A15 Cr₃Rh, +1% biaxial strain in the (001) plane, other dimensions held by DFT-PBEsol => N(E) within ~0.2 eV of E_F 1.626 states/eV per atom, strain energy 4.896 meV/atom, average in-plane normal stress (+ tensile, − compressive) 6.231 GPa
KTlI₂ (space group R3̄m) by N12 => B_0 12 GPa
Mn2IrCo2CuAl2 (space group Fmm2) by SevenNet-0 (machine-learned potential) => G_H 27.84 GPa, Hill-averaged Young's modulus 78.52 GPa, highest phonon frequency at q = 0 for the cell used in the calculation 311.1 1/cm, energy per atom referenced to the P4̄m2-ordered phase with 100% unlike pairs -3.921 meV/atom, Hill-averaged Poisson ratio 0.410, longitudinal wave velocity of the polycrystalline aggregate 4.568 km s⁻¹
HfTiSi (space group P4/nmm) by MACE-MPA-0 (machine-learned potential) (remark: without LO-TO splitting) => ω_max(Γ) 335 1/cm